First-principles data

Task: estimate the HSE12 result for a sheet of rhombohedral I2 O1 Th1 [#160] (2-layer stack).
Answer: electron affinity 3.8 eV

Q: What does TM give for orthorhombic Ca1 H4 Pt1 (100) [#71] (11.6 Å thin film)?
A: The electron affinity is 3.7 eV.

Q: What does rev-vdW-DF2 give for the (010) surface of RbSnCl3 [Amm2] (19.0 Å film) (remark: doubtful: the cells may differ in a second way, such as a distortion that only some of them made, so their differences needn't come from the stated change)?
A: The electron affinity is 3.3 eV.

Task: estimate the DFT-HSE06 result for tetragonal ordered In$_{0.8}$Al$_{0.2}$As (100) [#82] (9.5 Å thin film).
Answer: electron affinity 3.6 eV

Q: What does r2SCAN+D3(BJ) give for a sheet of monoclinic Br1 Cl2 Tl1 [#8] (2-layer stack) (remark: doubtful)?
A: The electron affinity is 5.4 eV.

Task: estimate the DFT-r2SCAN result for hexagonal K1 O2 Sc1 (11$\bar{2}$0) [#194] (4.8 Å thin film).
Answer: electron affinity 0.9 eV

Q: What does MS-B86bl give for orthorhombic Ba1 H4 Mg1 (110) [#63] (3.9 Å thin film)?
A: The electron affinity is 1.5 eV.

Task: estimate the DFT-PBEsol result for the (001) surface of RbFeS2 [C2/c] (9.5 Å film).
Answer: electron affinity 4.4 eV

Task: estimate the PBEsol+D3(BJ) result for rhombohedral Cd4 Na1 P3 (11$\bar{2}$0) [#166] (10.8 Å thin film).
Answer: electron affinity 4.3 eV

Q: What does MS-PBEl give for tetragonal ordered Sc$_{0.5}$In$_{0.25}$Al$_{0.25}$N (110) [#99] (11.1 Å thin film)?
A: The electron affinity is 2.7 eV.

Task: estimate the HSE12s result for a sheet of Cl1 H2 La1.
Answer: electron affinity 3.5 eV

Task: estimate the DFT-PBEsol result for tetragonal Ga1 In2 P2 Sb1 (100) [#119] (10.5 Å thin film).
Answer: electron affinity 4.2 eV

Q: What does DFT-HSE06 give for hexagonal Al1 Ga2 Sb3 (10$\bar{1}$0) [#186] (3.7 Å thin film)?
A: The electron affinity is 3.5 eV.

Task: estimate the vdW-DF2 result for a (001)-oriented surface of monoclinic dibarium trisilicate (Ba$_2$Si$_3$O$_8$) [#14] (13.9 Å thin film).
Answer: electron affinity 3.0 eV

Task: estimate the rev-vdW-DF2 result for a sheet of Mg2VBr6 [C2/m] (1 layer).
Answer: electron affinity 3.5 eV

Q: What does PBEsol+D3 give for the (11-20) surface of KBaSb [P63/mmc] (8.9 Å film)?
A: The electron affinity is 2.6 eV.

Q: What does mBEEF give for orthorhombic ordered K$_{0.5}$Li$_{0.5}$Br (010) [#63] (21.7 Å thin film)?
A: The electron affinity is 2.3 eV.

Task: estimate the HSE03 result for a neutral vacancy on the Te sublattice (site 2 of 6) in a sheet of Ga2 In1 Te3 (supercell size: 36 atoms) (remark: doubtful).
Answer: electron affinity 3.6 eV

Task: estimate the N12-SX result for monoclinic Ag1 Ga1 Se3 Zn1 (010) [#8] (10.0 Å thin film) (remark: doubtful: this k-mesh is coarse for a metal).
Answer: electron affinity 3.7 eV

Task: estimate the r2SCAN+D3(BJ) result for monoclinic Br4 Ca1 Li2 (110) [#12] (16.2 Å thin film).
Answer: electron affinity 2.1 eV

Task: estimate the DFT (LDA) result for tetragonal Ag1 Ba1 Bi1 (100) [#129] (5.0 Å thin film).
Answer: electron affinity 2.5 eV

Task: estimate the HISS result for the (010) surface of Cs2PbSbH [P21/m] (13.9 Å film).
Answer: electron affinity 2.6 eV

Task: estimate the optPBE-vdW result for orthorhombic Mg2 Mn1 Se3 (100) [#44] (4.2 Å thin film) (remark: not the ground state).
Answer: electron affinity 4.3 eV

Q: What does DFT-r2SCAN give for tetragonal C1 Ge4 Sn1 (100) [#119] (H-passivated thin film, t = 3.8 Å)?
A: The electron affinity is 3.9 eV.